Relaxed structures from a DFT study of interstitial O near the interface of amorphous Al2O3 on amorphous In3GaZn2O8

They can include metastable forms and reference structures, such as a clean host or a free molecule. Learned potentials proposed many of the starting structures, and made any amorphous part.

A periodic cell (Al104Ga20In60O317Zn40, charge +1, net moment 1 μB), relaxed in HSE06:
541
Lattice="11 11 0 -11 11 0 0 0 26.1985" pbc="T T T"
O -3.443 9.448 0.215
O 0.32 10.032 0.202
O 0.307 21.036 0.225
O 5.375 7.096 0.326
O 7.498 9.43 0.305
In -2.771 14.528 0.396
In -2.821 3.488 0.456
O -5.477 7.2 0.612
In 2.569 3.682 0.666
In 2.575 14.748 0.678
Zn -4.047 11.195 0.797
Zn 6.893 11.216 0.816
Zn -7.401 11.307 0.756
Zn 3.581 11.317 0.774
O -1.754 5.123 1.035
Ga -5.273 5.322 1.049
O -1.796 16.184 0.988
Ga -5.312 16.271 0.977
In 3.402 7.438 1.143
O 1.262 7.675 1.136
In -1.611 9.046 1.06
O -4.981 14.22 1.105
In 3.45 18.466 1.086
O 1.301 18.693 1.123
In -1.625 20.081 1.09
O 5.969 14.179 1.152
O 3.831 5.188 1.407
O 3.862 16.224 1.418
In 0.081 16.998 1.419
In 0.104 5.947 1.463
Zn 0.053 13.381 1.617
Zn 0.025 2.368 1.688
O -7.74 9.658 1.749
O -1.82 13.253 1.69
O -1.849 2.235 1.755
O 3.247 9.647 1.758
O -7.696 13.004 1.909
O 3.283 13.015 1.921
Zn -9.676 9.698 1.964
Zn 1.31 9.705 1.955
O 1.048 3.926 2.313
O 1.031 14.953 2.271
O -1.516 7.454 2.389
O -5.127 11.117 2.408
O 5.828 11.117 2.441
O -1.537 18.468 2.392
O -2.141 10.468 2.557
O 8.855 10.477 2.601
O -10.129 11.762 2.615
O 0.855 11.763 2.575
O -4.468 5.668 2.748
Zn -2.529 5.703 2.731
In -5.618 13.11 2.737
O -4.504 16.742 2.65
Zn -2.563 16.725 2.703
In 5.337 13.119 2.794
O -7.102 7.256 3.144
O 3.933 7.241 3.154
Zn 4.132 5.14 3.412
Zn 4.122 16.179 3.427
Ga -0.692 11.054 3.513
Ga 10.32 11.056 3.541
Ga -8.637 12.521 3.494
Ga 2.332 12.518 3.482
Zn -2.12 13.699 3.528
Zn -2.136 2.697 3.584
O 0.59 6.474 3.626
In -6.751 9.416 3.587
O 0.246 9.415 3.641
In 4.256 9.449 3.587
O 0.563 17.48 3.599
O 0.242 20.407 3.641
O -3.83 12.942 3.934
O -1.551 4.482 4.044
O 7.142 12.946 3.964
O -1.582 15.496 3.997
Ga -0.784 7.711 4.108
In -3.745 10.688 4.146
O -6.238 14.479 4.132
Ga -0.806 18.708 4.11
O -4.868 8.923 4.192
O 6.132 8.925 4.183
In 7.255 10.692 4.17
O 4.729 14.513 4.192
In 0.66 4.404 4.339
Zn 2.337 7.072 4.326
O -7.453 11.329 4.286
O 3.518 11.34 4.3
In 0.639 15.418 4.309
Zn 2.302 18.085 4.292
O -0.966 1.461 4.637
In -4.557 6.897 4.585
In 6.414 6.902 4.57
O -0.966 12.468 4.602
O 2.691 5.238 4.839
O 2.653 16.254 4.833
O 1.786 2.555 4.91
O 1.763 13.566 4.883
O -2.449 7.136 4.987
O -2.475 18.133 4.986
O -8.073 8.681 5.229
O 2.945 8.685 5.229
Zn 1.184 9.471 5.394
Zn 1.169 20.462 5.399
O -2.169 10.169 5.572
O 8.824 10.164 5.605
In -4.699 13.873 5.595
In 6.31 13.882 5.63
O -4.165 15.992 5.644
O -4.129 4.991 5.683
O -0.159 8.083 5.894
O -0.175 19.072 5.889
Zn -6.663 11.505 6.045
O -4.64 11.497 5.992
O 6.348 11.477 6.007
In -2.059 15.978 6.038
In -2.029 4.965 6.075
Zn 4.328 11.497 6.057
In 3.119 14.868 6.21
In 3.089 3.892 6.274
O 0.131 4.847 6.308
O -5.839 6.925 6.251
O 5.162 6.937 6.262
O 0.084 15.846 6.272
Zn 1.165 1.577 6.549
In -1.86 12.049 6.473
In 9.159 12.032 6.513
Zn 1.157 12.582 6.527
O -6.492 13.399 6.6
O 4.518 13.381 6.613
O -2.901 13.951 6.738
O -2.887 2.937 6.761
In -2.112 8.402 6.821
In -2.125 19.394 6.839
O -9.856 10.643 6.876
O 1.166 10.648 6.873
Zn 0.375 6.572 7.082
In -7.116 8.238 7.111
In 3.892 8.25 7.129
Zn 0.36 17.556 7.067
Zn -5.142 5.467 7.308
Zn -5.147 16.462 7.298
O -0.404 2.047 7.501
O -0.413 13.031 7.484
O -1.652 6.408 7.64
O -6.672 10.268 7.587
O 4.319 10.278 7.611
O -1.675 17.4 7.63
O 2.121 13.819 7.746
O 2.123 2.805 7.789
O 1.786 7.76 7.87
O -3.816 8.73 7.947
O 1.777 18.744 7.859
O 7.173 8.738 7.972
In -4.552 10.746 7.997
In 6.445 10.752 8.016
O 4.159 4.709 8.079
O 4.167 15.704 8.07
Ga 0.932 9.467 8.231
Ga 0.925 20.451 8.228
O -2.635 11.551 8.394
O 8.363 11.556 8.429
In -6.982 13.509 8.701
In 3.998 13.529 8.698
O -0.818 9.141 8.796
In -3.219 13.768 8.841
O -0.823 20.115 8.777
O -4.179 4.824 8.917
O -5.036 12.703 8.93
O 5.955 12.712 8.931
In 7.774 13.779 8.86
O -4.192 15.815 8.907
In 0.357 2.999 9.131
In 0.357 13.997 9.101
O -6.616 7.997 9.198
O 4.378 8.011 9.219
Zn -2.379 16.584 9.246
Zn -2.367 5.593 9.256
O -1.575 3.839 9.738
O -1.574 14.832 9.711
Zn 2.252 7.514 9.826
In -4.448 8.119 9.837
O -9.165 9.622 9.832
O 1.832 9.637 9.841
In -7.025 10.065 9.842
Zn 2.239 18.507 9.814
In 6.547 8.128 9.863
In 3.965 10.084 9.859
In 4.79 5.217 10.04
O -7.694 12.016 9.953
O 3.29 12.044 9.972
In 4.778 16.225 10.033
O -4.914 10.143 10.166
O 6.076 10.155 10.195
In -1.731 11.087 10.19
In 9.258 11.111 10.229
O -0.1 1.287 10.34
Ga -0.868 8.064 10.349
O -0.112 12.296 10.329
Ga -0.882 19.057 10.335
O 1.762 3.783 10.426
O -2.514 7.199 10.41
O 1.777 14.772 10.384
O -2.522 18.187 10.408
O 0.502 6.92 10.64
Zn -9.438 11.436 10.645
O 0.49 17.914 10.631
Zn 1.54 11.438 10.664
O -6.417 14.261 10.704
O 4.583 14.273 10.705
Zn -5.051 12.654 10.929
O -3.031 12.678 10.889
Zn 5.932 12.668 10.92
O 7.958 12.706 10.914
O 3.178 17.332 11.047
O 3.183 6.325 11.054
O -5.022 6.51 11.129
O 5.982 6.504 11.139
O -1.169 9.518 11.533
O -1.185 20.517 11.518
Ga 2.95 13.828 11.562
Ga -8.04 13.852 11.583
In 1.377 16.342 11.838
In -1.818 3.012 11.914
In 1.384 5.356 11.87
In -1.795 13.972 11.888
O -7.269 9.538 12.012
O 3.723 9.522 12.016
Zn -3.173 6.462 12.169
Zn -3.162 17.418 12.166
In -6.539 7.484 12.291
In 4.464 7.469 12.304
O 2.106 12.348 12.306
O -8.886 12.362 12.29
O -0.179 15.012 12.443
O -0.215 4.057 12.484
O -3.046 15.556 12.643
O -3.05 4.605 12.686
O -4.777 8.523 12.738
O 6.213 8.525 12.748
Zn 5.539 10.318 12.747
O -5.634 12.211 12.694
O 5.341 12.203 12.672
Zn -5.466 10.321 12.776
O 2.873 15.158 12.828
O 2.91 4.177 12.852
O -0.962 1.433 13.303
Ga -1.061 8.976 13.318
O -0.959 12.41 13.31
Ga -1.082 19.975 13.302
O -2.295 7.597 13.533
O -2.309 18.597 13.514
Ga 0.857 1.468 13.583
Ga 0.859 12.451 13.611
In -8.523 9.483 13.671
In 2.488 9.467 13.682
O 0.629 19.428 13.745
O 0.643 8.411 13.762
O 0.886 5.712 14.01
O 3.415 7.541 14.033
O 0.862 16.705 13.997
O 3.401 18.56 14.013
Al -0.029 4.259 14.205
Ga -5.076 13.018 14.218
Ga 5.905 12.985 14.199
O 5.609 14.838 14.241
Al -0.037 15.234 14.166
Al -3.626 4.213 14.286
O -5.317 14.863 14.275
Al -3.488 15.207 14.31
Zn 3.854 4.455 14.409
O 7.707 13.445 14.445
Zn 3.786 15.456 14.394
O -3.274 13.411 14.466
In -3.863 8.534 14.602
In 7.134 8.544 14.606
O -9.603 11.017 14.585
O 1.373 10.972 14.589
O 1.006 2.925 14.695
O -4.626 10.473 14.68
O 6.398 10.513 14.661
O 0.962 13.904 14.729
O -1.556 9.944 14.841
O 9.433 9.955 14.818
Al 0.747 18.121 14.943
Al 0.787 7.114 14.973
O -1.527 15.475 15.1
In -1.83 12.088 15.215
In 9.16 12.098 15.195
O -1.418 4.462 15.3
O -3.705 5.657 15.391
O -3.704 16.695 15.376
O -7.919 9.415 15.738
O 3.083 9.393 15.758
O 4.086 5.79 15.945
O -0.758 7.271 15.875
Al 3.662 7.649 15.875
Al -7.365 7.654 15.854
O -5.357 7.688 15.947
O 5.272 12.582 15.929
O 4.049 16.796 15.898
O -0.794 18.282 15.86
Al -2.027 6.023 16.009
O 5.637 7.693 15.96
O -5.722 12.566 15.95
Al -2.014 16.984 15.962
O 1.958 6.894 16.24
O 1.918 17.905 16.21
O 3.069 3.552 16.291
Al -1.204 8.97 16.311
Al 1.842 10.546 16.301
Al -9.15 10.574 16.294
Al -4.823 11.06 16.306
Al 6.189 11.088 16.295
O 3.028 14.559 16.259
Al -1.226 19.992 16.305
Al 1.265 2.679 16.431
Al -5.244 5.883 16.411
Al 5.799 5.873 16.421
Al 1.246 13.665 16.49
O -0.569 2.105 16.634
O -2.888 8.43 16.622
O 8.082 8.507 16.622
O -0.579 13.071 16.678
Al 2.38 16.222 16.694
Al 2.477 5.239 16.755
O -3.137 11.389 16.789
O 7.869 11.442 16.782
O -8.956 12.204 16.938
O 2.091 12.18 16.87
Al 4.562 13.899 16.924
O 0.298 20.761 16.929
O 0.757 4.348 17.025
O 0.305 9.72 16.979
Al -6.412 13.873 16.971
O 0.667 15.343 17.011
Al -1.27 3.644 17.216
O -5.236 15.196 17.242
O 5.732 15.219 17.223
Al -1.198 14.613 17.332
O -5.477 9.841 17.399
O 5.519 9.873 17.365
Al -4.438 8.277 17.499
Al 6.537 8.305 17.494
O -2.088 16.193 17.547
O -2.099 5.256 17.613
O 8.039 13.953 17.744
O -2.929 13.894 17.775
O -7.157 7.771 17.852
O 3.893 7.775 17.943
O -4.38 6.436 17.98
O -4.36 17.427 17.983
Al -3.738 4.519 18.104
Al -3.695 15.462 18.103
O -8.4 10.301 18.209
O 2.582 10.308 18.207
Al -6.915 9.425 18.32
Al 4.096 9.467 18.324
Al -3.063 12.247 18.327
Al 7.935 12.306 18.319
O 4.228 13.083 18.42
O 2.543 16.335 18.443
O 2.557 5.347 18.541
O -6.766 13.059 18.472
Al 0.886 9.636 18.715
Al 2.576 12.207 18.697
Al 0.833 20.672 18.666
Al -8.45 12.196 18.753
O 1.437 13.616 18.784
Al 1.001 4.42 18.881
Al 2.69 17.997 18.941
O 1.494 2.675 18.963
O -0.789 3.541 19.052
Al 2.827 6.988 19.113
O -4.508 11.614 19.145
O 6.489 11.706 19.136
O -0.783 14.533 19.139
Al 1.096 15.409 19.065
O -4.129 8.568 19.246
O 6.804 8.586 19.242
O 1.321 19.053 19.158
O 1.435 8.04 19.295
O -1.661 11.902 19.35
O -0.854 20.151 19.263
O 0.036 5.784 19.441
O -0.769 9.075 19.357
O 9.331 11.951 19.359
O 0.044 16.806 19.422
Al -0.108 1.924 19.527
O -10.198 11.273 19.539
Al -0.111 12.892 19.497
O 0.771 11.246 19.576
Al -3.745 6.847 19.725
Al -3.796 17.88 19.689
O -3.5 4.812 19.855
Al -1.588 5.06 19.89
Al 5.098 12.647 19.935
O -3.45 15.706 19.853
Al -1.555 16.076 19.91
Al -0.348 18.488 19.89
Al -0.245 7.439 19.988
O 4.523 9.654 20.038
Al -5.888 12.547 19.963
O -2.084 17.844 20.009
O -6.474 9.386 20.113
O -2.028 6.851 20.152
Al 6.313 10.05 20.241
Al 9.43 10.404 20.24
Al -4.61 10.015 20.271
Al -1.493 10.38 20.258
O -7.624 11.918 20.41
O 3.344 12.078 20.401
O 3.416 17.819 20.537
O 3.532 6.718 20.738
O -5.075 6.445 20.864
O 6.035 6.351 20.924
O -4.991 13.797 20.949
O 1.815 15.367 20.898
O 7.916 10.23 21.033
O 5.912 13.936 20.951
O -3.011 10.248 21.058
O 0.404 1.927 21.277
O 1.594 4.577 21.34
Al -6.193 7.811 21.268
O 0.391 12.985 21.253
Al -4.718 15.577 21.273
Al 6.113 15.71 21.329
Al 3.838 10.664 21.395
Al -10.087 11.213 21.438
O -5.423 11.364 21.372
O 5.584 11.494 21.375
O -8.944 9.869 21.545
O 2.116 10.007 21.519
Al -7.212 10.507 21.467
Al 0.92 11.305 21.473
O -1.227 4.544 21.561
O -1.141 15.672 21.594
Al 2.922 16.545 21.639
O 0.133 18.474 21.605
Al 3.079 5.37 21.718
O 0.489 7.267 21.69
O -0.561 10.395 21.745
O 10.368 10.436 21.712
Al 4.948 7.492 21.806
O -4.842 8.817 21.929
O 6.068 8.868 21.983
Al 1.346 14.152 22.081
Al 1.261 3.067 22.213
O -6.532 15.434 22.197
O 4.334 15.629 22.222
Al -4.437 12.642 22.295
Al 6.484 12.79 22.289
Al 0.054 5.549 22.44
Al 1.677 8.496 22.362
Al 1.671 19.193 22.38
Al 0.09 16.802 22.494
O -7.397 8.306 22.564
Al -3.469 9.591 22.629
Al 7.502 9.627 22.628
O 3.418 8.238 22.695
O -2.795 13.297 22.697
O 8.143 13.315 22.72
O -3.868 4.866 22.844
O -3.765 15.828 22.817
O 1.857 17.345 22.797
Al -2.211 4.122 23.007
O -8.3 13.399 23.032
O 2.732 13.47 23.013
Al -2.112 15.133 22.978
O 3.966 10.963 23.245
O -7.048 10.933 23.28
O 0.595 15.078 23.336
O 0.397 3.892 23.438
O -2.047 8.891 23.425
O 8.917 8.916 23.433
Al -0.63 10.035 23.447
O -10.051 11.424 23.429
O 0.985 11.517 23.413
Al -0.605 21.016 23.407
O 2.653 5.835 23.518
O 5.166 6.713 23.543
O -3.979 11.079 23.541
Al -6.852 14.282 23.505
Al 4.113 14.447 23.526
O -1.31 5.865 23.619
O 7.008 11.102 23.581
O 1.416 6.166 23.747
O -5.418 13.285 23.678
O 5.553 13.423 23.695
O -1.237 16.913 23.718
O 0.727 8.923 23.852
Al -8.412 11.812 23.875
Al 2.634 11.898 23.859
O 0.691 19.825 23.85
O -6.048 6.46 24.106
Al -4.452 16.797 24.133
Al -4.51 5.764 24.247
Al -6.904 7.934 24.201
Al 4.079 7.939 24.286
Al -5.604 10.836 24.319
Al 5.374 10.839 24.318
Al 8.462 12.482 24.281
Al -2.428 12.565 24.276
Al -1.816 7.348 24.351
Al -1.799 18.404 24.386
O -1.19 11.331 24.581
O 9.772 11.304 24.567
O -1.649 14.367 24.619
O -1.786 3.362 24.691
O -3.499 7.12 24.819
O -5.652 9.124 24.788
O 5.323 9.138 24.814
O -3.493 18.129 24.827
Al 0.09 14.811 24.979
Al -0.056 3.73 25.094
Al 0.531 11.577 25.35
O -7.005 14.34 25.282
O 3.966 14.385 25.31
O 2.769 19.072 25.335
Al 0.472 0.551 25.375
O 2.762 8.035 25.4
O 2.336 11.548 25.522
O -4.543 15.65 25.475
O -4.457 4.64 25.612
Al 0.954 8.384 25.613
O -8.699 11.575 25.55
O -3.551 12.804 25.634
Al -5.32 13.559 25.572
Al 5.631 13.571 25.607
Al 0.962 19.401 25.615
O -0.784 7.755 25.709
O 7.396 12.749 25.686
Al -4.504 8.219 25.794
Al 6.492 8.226 25.793
O -5.818 11.748 25.835
O 5.127 11.76 25.816
O -0.8 18.783 25.774
O 0.362 2.227 25.935
O 0.467 13.292 25.859
O 0.968 4.819 26.029
O 1.005 15.919 25.988
